| formula | space group | system | theory | calculated energy gap [eV] | measured |
|---|---|---|---|---|---|
| CdCl2-type anhydrous magnesium chloride | - | 2D slab, 4L | HSE06@PBE | 7.11 | bulk MgCl2 (R-3m): band gap 9.2 eV |
| La2HgPbSi2 | Imm2 | (010) surface, 9.1 Å film | DFT (LDA) | 0.00 | - |